Simulation summary

Formula & Space group & System & Functional & Result \\
\hline
(110)-oriented In2BiSb surface & I-42d, tetragonal & outermost layer In2BiSb, subsurface In2BiSb & r2SCAN+rVV10 & outward displacement of the outermost In atoms relative to the slab centre -0.59 angstrom; outward displacement of the outermost Bi atoms relative to the slab centre 0.36 angstrom; outward displacement of the outermost Sb atoms relative to the slab centre 0.29 angstrom \\
Ti2N2S & P63/mmc & (10-11) surface, ending in N over TiNS & r²SCAN & outward displacement of the outermost N atoms relative to the slab centre -0.04 angstrom \\